Calculated properties

PBE predicts that a neutral nickel monovacancy (V_Ni) in half-Heusler LuNiSb (24-atom cell, from the pure elements) has a formation energy of 0.78 eV.

r2SCAN gives orthorhombic aluminum orthoniobate [Pnc2] a hole mass (harmonic mean over directions) of 2.021 m_e.